Computed values

[r²SCAN] tetragonal Fe7RhN (space group I-4m2, #119): largest site-resolved magnetic moment = 3.04 μ_B, saturation magnetization = 2.29 T, absolute value of the spin polarization at E_F = 14 %, energetic preference for ferromagnetism over the lowest-lying alternative ordering = 137 meV per magnetic atom
[r2SCAN+rVV10] monoclinic CdVBr6 (space group C2, #5) (remark: the magnetic order is undecided): largest site-resolved magnetic moment = 1.09 μ_B, saturation magnetization = 0.05 T, energetic preference for ferromagnetism over the lowest-lying alternative ordering = 1 meV per magnetic atom
[GGA-PBE] Co5B2P (space group I4/mcm): largest site-resolved magnetic moment = 0.73 μ_B, saturation magnetization = 0.00 T, absolute value of the spin polarization at E_F = 0.0 %, energetic preference for ferromagnetism over the lowest-lying alternative ordering = -2 meV per magnetic atom
[r2SCAN+rVV10] K2NiO3 (space group Immm): largest site-resolved magnetic moment = 1.07 μ_B, saturation magnetization = 0.00 T, absolute value of the spin polarization at E_F = 0.0 %, energetic preference for ferromagnetism over the lowest-lying alternative ordering = -2 meV per magnetic atom